Calculated properties

Task: estimate the RPA@r2SCAN result for LaAlWO6 in P312.
Answer: formation energy from the elements -3.01 eV per atom

Task: estimate the HSE result for Sc<sub>8</sub>Si<sub>3</sub>C<sub>3</sub> in No. 5.
Answer: formation energy from the elements -0.59 eV per atom

Task: estimate the SevenNet-0 (machine-learned potential) result for Hf3ZrV4Sn4 in Amm2 (remark: doubtful: it relaxed to a cell whose proportions differ from the given one's by over 8%).
Answer: formation energy from the elements -0.26 eV per atom

Q: What does MS-B86bl give for GaB<sub>4</sub>As<sub>2</sub>P<sub>2</sub>Sb in No. 1?
A: The formation energy from the elements is -0.09 eV per atom.

Task: estimate the HSE result for GaCo<sub>6</sub>Mo in No. 123 (remark: doubtful: the reference from which the result counts may be unsound).
Answer: formation energy from the elements 0.50 eV per atom

Q: What does r²SCAN give for Ni<sub>3</sub>V<sub>2</sub> in No. 139?
A: The formation energy from the elements is -0.15 eV per atom.

Q: What does SCAN give for CdBeSr<sub>4</sub>P<sub>2</sub>As<sub>2</sub> in No. 6 (remark: doubtful: it includes the strain energy of another functional's geometry)?
A: The formation energy from the elements is -0.99 eV per atom.

Task: estimate the OFR2 result for RuMo<sub>3</sub>Nb<sub>4</sub> in No. 47.
Answer: formation energy from the elements -0.20 eV per atom